{"compound": "LiGaW2O8", "space_group": "P2/c", "method": "r2SCAN meta-GGA", "elastic constant C46 [GPa]": -0.1}
{"compound": "Ca6AgIn3", "space_group": "P21/m", "method": "r2SCAN meta-GGA", "shortest Ca–Ag bond length [angstrom]": 3.08, "shortest Ca–In bond length [angstrom]": 3.18, "shortest In–In bond length [angstrom]": 3.29}
{"compound": "Pd₄Pt₇Cu", "space_group": "No. 164", "method": "r2SCAN meta-GGA", "maximum ρλ over the transport axes [×10⁻¹⁶ Ω m²]": 11.4, "spin polarization of the current [%]": 1}
{"compound": "Ag2AsCl5", "space_group": "P1", "method": "r2SCAN+rVV10", "conduction-band mass along the layers [m_e]": 1.1, "m*_DOS (electrons) [m_e]": 2.0, "effective density of states at the conduction band edge at 300 K [per cm³]": 7e+19, "energy offset of the second conduction band from the first [eV]": 0.09, "effective mass (holes) [m_e]": 1.2, "hole effective mass parallel to the layers [m_e]": 0.77}